{"compound": "gas-phase reaction Hf(NMe2)4(NHMe2) → Hf(NMe2)4 + HNMe2", "method": "PBE0-D3(BJ)", "Hf-N internuclear distance to the outgoing ligand in the undissociated reactant [Å]": 2.528, "total Mayer-Wiberg bond order to the leaving ligand": 0.23, "relaxed bond force constant k_relaxed for the bond that dissociates [N/m]": 53, "QTAIM charge of the leaving ligand in the reactant [e]": 0.04, "ΔE_elec for dissociation into unrelaxed fragments [kJ mol⁻¹]": 98}
{"compound": "Sc on the Hf sublattice at the 180° domain boundary on (100) in polar orthorhombic HfO2 (Pca2_1, No. 29)", "system": "with the tetragonal pattern reversed and the polar layers in register, charge -1, defect at (0, 0, 0) of the non-polar parent's cell, one defect per 51 Å² of wall", "method": "LDA on r2SCAN+rVV10 geometries", "remark": "not checked against measurements; uncorrected for its images' field, which can attract the wall", "defect binding energy at the domain wall, where positive values favour binding [eV]": 0.084, "absolute energy difference between the two domains [eV]": 0.000}
{"compound": "In-Zn-O in the amorphous phase (In:Zn at. ratio 2:1)", "system": "In atom (neighbours O at 2.12, 2.15, 2.16, 2.18 and 2.25 Å; H at 2.12 Å; nearest metal In at 3.19 Å; 2.12 Å from the defect) at interstitial H (charge 0; as H on metal; nearest metals Zn at 1.7 Å, In at 2.1 Å, Zn at 3.0 Å, Zn at 3.3 Å and In at 3.4 Å)", "method": "LAK on r2SCAN geometries", "remark": "a learned potential made the glass; the structure isn't a minimum in HSE06; this form is never the stable one in HSE06", "s-projected atomic spin population (PAW sphere) [electrons]": -0.008, "l = 1 projected spin population in the atom's PAW augmentation sphere [electrons]": 0.003, "d-projected spin population within the atomic PAW sphere [electrons]": 0.014}
{"compound": "Si2Cl6 adsorption complex on fully NH-terminated TiN(111), the NH sitting in the following N layer positions", "system": "coverage 1.08 per nm², intact", "method": "rev-vdW-DF2", "remark": "not checked against measurements; an idealized termination", "E_ads (negative for stable adsorption) [eV]": -0.46}
{"compound": "yttrium adatom on free-standing monolayer hexagonal BN", "method": "r2SCAN+rVV10", "remark": "a further charge may be stable", "equilibrium charge state at midgap [e]": 0.00}
{"compound": "Zr2SbP", "space_group": "P6_3/mmc", "system": "r2SCAN structure", "method": "r2SCAN+SOC", "resistivity–mean free path product for transport along a, constant-λ approximation [×10⁻¹⁶ Ω m²]": 36.1, "product of bulk resistivity and electron mean free path for current along c, with constant mean free path [×10⁻¹⁶ Ω m²]": 52.0, "product of bulk resistivity and electron mean free path ρ0λ (constant λ, conductivity averaged over directions) [×10⁻¹⁶ Ω m²]": 40.2}
{"compound": "amorphous SiO2 with a methylated surface, used as a model of SiOCH, having 2.8 Si-CH3 and 1.4 OH per square nanometer", "system": "reaction O-H* + Si2Cl6 → O-SiCl3* + SiHCl3, 1.45 nm² cell", "method": "r2SCAN+rVV10", "remark": "not checked against measurements; one patch of a glass that a learned potential made; the slab may have a lower form", "adsorbed-product state energy with respect to the isolated reactants [eV]": -1.97, "energy of the separated products relative to the separated reactants [eV]": -1.46, "reaction energy for desorption of the gaseous product [eV]": 0.51}
{"compound": "the reaction TiCl4* + AlH3* → AlH3Cl* + TiCl3* on Al-terminated Al3Ti(110)", "method": "harmonic transition-state theory on RPBE//rev-vdW-DF2", "log10(kf/s⁻¹) at 200 °C, per site at unit coverages": 5.7, "log10(kf/s⁻¹) at 300 °C, per site at unit coverages": 6.9, "log10(kf/s⁻¹) at 400 °C, per site at unit coverages": 7.7, "log10 of the reverse rate coefficient in s⁻¹ per surface site at 300 °C, for unit coverages of the reacting species": 7.1}
{"compound": "Ge–Zr pair (neutral atoms, isolated)", "system": "lowest electronic state found, head-on collision, by centre-of-mass energy", "method": "scalar-relativistic MP2", "remark": "not checked against measurements", "distance of closest approach r0 at E = 1 eV [Å]": 1.857, "distance of closest approach r0 at E = 3 eV [Å]": 1.764, "distance of closest approach r0 at E = 10 eV [Å]": 1.598, "distance of closest approach r0 at E = 100 eV [Å]": 1.092, "distance of closest approach r0 at E = 300 eV [Å]": 0.841, "distance of closest approach r0 at E = 1000 eV [Å]": 0.615}
{"compound": "amorphous In-Ga-Zn oxide (In:Ga:Zn = 5:1:6)", "system": "O atom (bonded to 1 In, 1 Ga and 1 Zn; 2.92 Å from the defect) at an O vacancy holding two H (charge 0; as two H on metals; the missing O was bonded to 2 In and 1 Ga; nearest metals Ga at 1.8 Å, In at 2.1 Å, Zn at 3.0 Å, In at 3.2 Å and Zn at 3.4 Å)", "method": "LAK on r2SCAN geometries", "remark": "such values missed their lab check; a learned potential made the glass; includes a lasting rearrangement of the glass", "¹⁷O quadrupolar coupling constant C_Q [MHz]": 4.37}
{"compound": "amorphous HfO2 with 6.7 OH per nm²", "system": "hexamethyldisilazane adsorbed, 1.19 nm² cell", "method": "optB88-vdW//r2SCAN+rVV10", "remark": "not checked against measurements; one patch of a glass that a learned potential made", "molecular adsorption energy (negative if bound) [eV]": -1.21}
{"compound": "4H-polytype SiC(0001) otherwise covered by H", "system": "reaction H2(g) + Cl* → H* + HCl(g) (exchange with a surface group; the two bonds swap partners) at a surface Si atom, a neighbouring Si bears H, 0.98 nm² cell", "method": "HSE06-D3(BJ)//r2SCAN+rVV10", "remark": "not checked against measurements", "ΔE‡ (from the adsorbed state) [eV]": 2.58, "ETS − E(separated reactants) [eV]": 2.52, "reverse reaction barrier relative to the adsorbed product state [eV]": 1.70}